Calculated properties

hexagonal La2O3, hafnium on the lanthanum site, total spin moment of 0 μB in the +1 charge state and 1 μB in the 0 charge state, with a metastable structure in the +1 charge state by HSE06 (remark: a lower state was found; one charge is never the lowest (negative U)) → mass-weighted lattice relaxation ΔQ between the +1 and 0 charge states 2.90 amu^½ Å, max. atomic displacement, +1/0 0.11 Å
a-SiO2 surface at a coverage of 4.1 OH/nm², band of the O-H stretch of hydrogen-bonded OH bonded to Si (the 3rd highest in wavenumber of 3 such; one mode per cell) at the reacting site after the step O-H* + SiMe3(NEt2) → O-SiMe2(NEt2)* + CH4, 1.5 nm² supercell by r²SCAN+rVV10 (remark: such values missed their lab check in r2SCAN+rVV10; one small patch, and a learned potential made the glass; the product may have lower forms) → harm. freq. 2834 1/cm, vibrational wavenumber in the harmonic approximation with hydrogen exchanged for deuterium 2084 1/cm
bare GaAs (001) face with the α variant of the centered 4×4 reconstruction, reaction In(CH3)3(g) → In(CH3)2* + CH3* (dissociative adsorption; In(CH3)2 goes to the As atom and CH3 to the Ga atom) at the two atoms of one dimer (bare Ga and bare As), central dimer of the block, 1.28 nm² surface cell by r²SCAN+rVV10 → ZPE shift of the initial-state adsorption energy (before reaction) 0.02 eV
MgCl2(10-14) facet, ligand transfer Cl* + CH3COOH → CH3COO* + HCl, which hands CH3COO to a top Mg atom (originally bonded to 5 Cl), surface unit cell of 1.56 nm² by ωB97M-V//r²SCAN+rVV10 (remark: r2SCAN+rVV10 missed its lab check on barriers) → reaction barrier with respect to the adsorbed reactant 0.76 eV, apparent activation barrier relative to the separated reactants -0.37 eV, ETS − E_products(ads) 0.03 eV, overall activation energy with desorption included, taken as the largest climb from any state to a later one 1.14 eV
bilayer-stepped 4H-SiC(0001), otherwise H-saturated, reaction SiH2Cl* + H* → SiH2* + HCl(g) (elimination from an adsorbed fragment; the group's Cl leaves with the other site's H, and its Si atom bonds to that site) at an atom of a step's edge and a top atom bonded to it (C-SiH2Cl and Si-H), surface cell area 2.62 nm² by transition-state theory on rev-vdW-DF2//r²SCAN+rVV10 (remark: not checked against measurements; the reference surface relaxed to a lower form) → lg(k/s⁻¹) at 1100 °C 4.6, lg(k/s⁻¹) at 1350 °C 6.1, lg(k/s⁻¹) at 1600 °C 7.2
the gas-phase oxidative addition Ru(chd)(CO)2 + PH3 → RuH(PH2)(chd)(CO)2, chd: 1,3-cyclohexadiene by ωB97M-V//ωB97X-D3(BJ) (remark: this method missed its lab check on transition metals' reaction enthalpies; a species has a lower, rearranged form; the path may end in a higher isomer of the product) → enthalpy change from reactants to products at 298 K -77.6 kJ/mol, reaction Gibbs energy ΔrG at 100 °C and 1 bar -16.3 kJ/mol, reaction Gibbs energy ΔrG at 200 °C and 1 bar 0.0 kJ/mol, reaction Gibbs energy ΔrG at 300 °C and 1 bar 16.1 kJ/mol, reaction Gibbs energy ΔrG at 400 °C and 1 bar 32.0 kJ/mol
hydrogenated amorphous carbon (a-C:H, 36 at.% H, C96H54 cell), reaction C=C + HBr → C(Br)-CH of one molecule with one C=C bond, at one 1.37 Å bond picked for a low product, with the attacked C bonded to 1 H and 2 C, and the double bond's other C to 3 C at angles of 108° and 127° to the bond, in the product by r²SCAN+rVV10 (remark: the glass is a bond-switching model) → distance from the attacked C to the double bond's other C 1.61 Å, interatomic distance from the attacked C center to the Br of the reacting molecule 2.01 Å, d(Br_molecule–H_transferred) 3.60 Å, distance from the double bond's other C to the transferred H 1.07 Å
unsupported (001) nanosheet comprising 6 cationic layers of m-Hf0.5Zr0.5O2 (P21/c), layered Hf/Zr ordering, 3 adsorbed H2O per face, 27 Å² surface cell by r²SCAN+rVV10 (remark: not checked against measurements; some molecules are loosely bound and turn easily; sensitive to the arrangement of H) → average bond length of OH bonded to 1 cation on the surface with the lower vacuum level 2.15 Å, mean q_Bader of OH bound to 1 cation (face with lower E_vac) -0.70 e
rutile GeO2 (space group P42/mnm, #136), arsenic on the germanium site, charge 0, spin 1/2, about D2h symmetry, nucleus: O with 3 Ge at 1.88 to 1.89 Å, 4.35 Å from the atom with the most spin, mean of 2 alike by DD-PBE0 on HSE06 geometries (remark: this charge is never the stable one) → a_iso(¹⁷O) -18.5 MHz, A_dip(¹⁷O) (A∥ = A_iso + 2A_dip) -1.73 MHz, ¹⁷O quadrupolar coupling constant CQ 7.96 MHz, site spin magnetisation (Voronoi-cell integration) 0.011 electrons
HF-induced splitting of Ge(OH)3-OGe(OH)3 (GeO2 model cluster) at its Ge–O bond under aqueous conditions, associative attack at 1 molar etchant, with 2 more water molecules included explicitly by B3LYP-D4/C-PCM (remark: this method missed its lab check) → Gibbs free energy rise ΔG (25 °C, between the two barrier-defining points of ωB97M-V) 34.8 kJ/mol
amorphous In-Ga-O with In:Ga = 1:5, O atom (bonded to 3 Ga; 2.82 Å from the defect) at an O vacancy (charge +2; the missing O was bonded to 3 Ga; nearest metals Ga at 2.0 Å, Ga at 2.0 Å, Ga at 2.3 Å, Ga at 2.8 Å and Ga at 3.0 Å) by r²SCAN (remark: such values missed their lab check; a learned potential made the glass) → ¹⁷O NMR quadrupolar coupling parameter C_Q 4.70 MHz, electric-field-gradient (EFG) asymmetry η 0.65
*BH2 → *BH + *H over Pt(111) by harmonic transition-state theory on RPBE//rev-vdW-DF2 (remark: no saddle was found on the path) → 200 °C forward rate constant, log10(k/s⁻¹) 13.0, 300 °C forward rate constant, log10(k/s⁻¹) 13.1, 400 °C forward rate constant, log10(k/s⁻¹) 13.1, log10(k_rev/s⁻¹) at 300 °C, per site at unit coverages 5.7
a-InGaZnO4, hydroxyl's O at interstitial H (charge +1) by LAK with a full core hole on r²SCAN geometries (remark: such values missed their lab check; a learned potential made the glass; some sites aren't minima in HSE06; some sites include a lasting rearrangement of the glass) → edge-onset shift ΔE in the O K-edge absorption spectrum versus the same atom in the defect-free host, highest of 66 sites 2.87 eV, standard deviation (1σ) of the O K-edge absorption onset shift over 66 sites 0.36 eV, per-atom defect-induced shift of the O K-edge onset, averaged over the 4 O sites coordinated by 2 In 1.50 eV, site-averaged O K-edge onset shift ΔE_onset for O bonded to 2 In and 1 Ga (7 sites, relative to the same atom in the defect-free cell) 2.06 eV
amorphous multicomponent oxide with In, Ga and Zn cations in a mole ratio of 2:3:1, O atom (bonded to 1 In and 2 Ga; 3.47 Å from the defect) at an O vacancy holding two H (charge 0; as two H on metals; the missing O was bonded to 1 In and 2 Ga; nearest metals Ga at 1.8 Å, In at 2.2 Å, Ga at 2.4 Å, Ga at 3.4 Å and Ga at 3.8 Å) by r²SCAN (remark: not checked against measurements; a learned potential made the glass; with the core hole its sign may differ) → initial-state O 1s core-level binding energy shift relative to the O average in the defect-free film -0.22 eV, change in the atom's initial-state O 1s binding energy on introducing the defect 0.01 eV
amorphous Ga-Zn-O with Ga:Zn = 1:1, O atom (bonded to 2 Ga and 1 Zn; 2.91 Å from the defect) at an O vacancy holding one H (charge +1; as H on metal; the missing O was bonded to 1 Ga and 3 Zn; nearest metals Zn at 2.0 Å, Zn at 2.0 Å, Ga at 2.1 Å, Zn at 2.1 Å and Ga at 3.2 Å) by r²SCAN (remark: such values missed their lab check; a learned potential made the glass) → ¹⁷O NMR quadrupolar coupling parameter C_Q 5.06 MHz, electric-field-gradient (EFG) asymmetry η 0.71
Si(CH2CH2CF3)(OH)2-OSiH3 + HF + H3O⁺ Si-O bond-cleavage step in water, on a cluster model of a low-κ film or silane monolayer, with 3 extra waters treated explicitly, 1 mol L⁻¹ preassembled etchant, via an associative path other than the lowest path identified by r²SCAN-D4/SMD//B3LYP-D4 (remark: this method missed its lab check) → Gibbs energy of activation at 25 °C taken as the largest increase from the reactants or any preceding minimum 66.7 kJ/mol